Calculated properties

Within RPBE, the (0 1 0) facet of TiWMnCo3Ge3 (Pmn2_1, no. 31) is found to have a non-dissociative NH3 adsorption energy with the RPBE functional of -0.57 eV. Within RPBE, the (0 0 1) facet of Sc3SiS2 (Immm, no. 71) is found to have a non-dissociative NH3 adsorption energy with the RPBE functional of -0.61 eV. Within RPBE, the (210) surface of TaW3B4 (Pm) is found to have a non-dissociative NH3 adsorption energy with the RPBE functional of -1.07 eV.